Computed values

Within PBEsol+D3(BJ), a (11-20)-oriented surface of trigonal Cd2AsBr (space group P3m1, trigonal) (8.9 Å film) (remark: doubtful: it includes the strain energy of another functional's geometry) is found to have a specific surface energy of 0.33 J/m².
Within LDA, a (001) surface slab of AlTaO4 (about 10 Å thick, with Te for the outermost O) is found to have an electron affinity χ of 4.58 eV.
Si_Al in tetragonal ordered Sc0.75Al0.25N (space group I4/mmm, tetragonal) (1 in 4) was studied in r2SCAN, where its energy of substitution equals 1.99 eV.
Within PBE, v_Ag (q = 0) (site 1 of 3) in hexagonal Au3Ag5 (space group P-6m2, hexagonal) (24-atom cell) is found to have an average outward breathing displacement of the defect's nearest neighbours of -0.036 angstrom and a max. displacement of host atoms of 0.041 angstrom.
Within PBE, tetragonal KZn2Ga2 (space group P4/nmm, tetragonal) is found to have a density of electronic states g(E) within roughly 0.2 eV on either side of the Fermi level of 0.455 states/eV per atom.
Within PBEsol, orthorhombic MoPtNi (space group Imm2, orthorhombic) is found to have an a-axis length of 2.696 angstrom, a b of 3.756 angstrom, a lattice parameter c of 7.983 angstrom, a density ρ of 14.37 g cm⁻³, an average nearest-neighbor distance ⟨d_NN⟩ of 2.620 angstrom and a closest atom–atom distance of 2.612 angstrom.
Within PBE, a (010)-oriented surface of orthorhombic SiO2 (space group Pna21, orthorhombic) (7.1 Å film) is found to have a computed E_gap of 3.64 eV. Experimentally, bulk SiO2 (amorphous, fused silica) has a band gap of 9.0 eV (298 K).
rhombohedral TiBiAlRuO6 (space group R3, rhombohedral) was studied in optB88-vdW (remark: doubtful: it includes the strain energy of another functional's geometry), where its formation energy per atom equals -2.24 eV/atom.